SiHCl$_{3}$* → SiCl$_{3}$* + H* on Rh(100) | RPBE//rev-vdW-DF2 (remark: it probably has a faster way to split; the saddle is mainly another motion than the bond's breaking; the reactant is unbound in this method, so this means little; the top lies below the separated reactants or products) | E$_{a}$ from the adsorbed reactant: -0.20 eV